Calculations on HfSiCSn (space group R3m) with MS2 yield a near-Fermi-level density of states (DOS, window half-width ≈ 0.2 eV) of 0.663 states/eV per atom and a mean Fermi velocity ⟨v<sub>F</sub>⟩ of 2.484 10⁵ m/s. Calculations on rhombohedral LiK<sub>2</sub>BiCl<sub>6</sub> (space group R3, #146) with GGA-PBEsol (remark: without LO-TO splitting) yield a highest-frequency Γ mode without LO–TO splitting of 263 1/cm. Calculations on orthorhombic BaPdAgSnGe (space group Imm2, #44) with GGA-PBEsol (remark: without LO-TO splitting) yield a highest-frequency Γ mode without LO–TO splitting of 191 1/cm. Calculations on monoclinic TlMgInI<sub>2</sub>Br<sub>4</sub> (space group C2, #5) (at the lattice parameters of TlCdInI<sub>2</sub>Br<sub>4</sub>) with HSE yield a calculated band gap of 3.23 eV.